Computed values

Formula; Space group; System; Functional; Remark; Valence band maximum below the vacuum level [eV]
SnPt2S3Se3; -; neutral Se-site vacancy (site 3 of 3) in a sheet, periodic cell with 27 atoms; GGA-PBEsol; -; 5.32
ordered Sn0.5Ge0.5O2 (110); #109; 6.9 Å thick layer; HSE06@PBE; -; 9.26
In2AlNAs2; Imm2; (100) surface, 5.8 Å film; r²SCAN; -; 4.90
wolframite-type MgWO4; P2/c; (010) surface, 11.5 Å film; r²SCAN; -; 7.31
InGaAs2; Pmn21; (100) surface, 6.2 Å film; GGA-PBE; -; 4.92
ordered MoS1.5Se0.5; #12; nanosheet, N = 2 layers; HSE06@PBE; -; 5.85
InAlO3 (11-20); #161; 7.8 Å thick layer; r²SCAN; -; 6.79
In6TeSe2S3; Cm; sheet, 2 layers; PBE+D4; doubtful; 5.98